We ran r²SCAN on Sb2S3 (Fddd) and found that its median optical transition energy is 2.562 eV.

We ran MS0 on MgCdAgInS4 (No. 8) (applied [001]–[010] shear of +5.4%) and found that its median optical transition energy is 6.199 eV.

We ran HSE06+BSE on Ga5P3As2 (No. 5) and found that its median optical transition energy is 4.385 eV.

When CaCdC2O6 (No. 148) is calculated with PBEsol, the median optical transition energy is 9.884 eV.

When SnNb2O6 (C2/c) is calculated with PBEsol, the median optical transition energy is 5.324 eV.

When Al3B3N3SbP2 (P31m) (+1.5% biaxial strain in the (0001) plane) is calculated with SCAN, the median optical transition energy is 5.815 eV, the total energy per atom referenced to zero strain is 6.765 meV atom⁻¹ and the average in-plane stress (σxx + σyy)/2 (tensile > 0) is 5.873 GPa.

When PbLaBiZrO6 (No. 146) is calculated with mBJ, the median optical transition energy is 7.346 eV.

We ran r²SCAN on Ca3WO6 (P21/c) (-1.2% uniaxial strain along [100]) and found that its median optical transition energy is 8.431 eV, its total energy per atom referenced to zero strain is 1.084 meV atom⁻¹ and its σ (uniaxial, tension positive) is -2.015 GPa.

We ran LDA on Ti4Rh4AsP3 (No. 215) and found that its median optical transition energy is 3.384 eV.

When Ca4Al2Ge2AsP (No. 6) is calculated with r²SCAN, the median optical transition energy is 3.282 eV.

When Pb2SnZnS4 (lead tin zinc sulfide) (No. 6) is calculated with PBEsol, the median optical transition energy is 4.002 eV.

When ScAl6GaN8 (P3m1) (+1.2% uniaxial strain along [0001]) is calculated with PBEsol, the median optical transition energy is 7.703 eV, the total energy per atom referenced to zero strain is 1.369 meV atom⁻¹ and the σ (uniaxial, tension positive) is 3.476 GPa.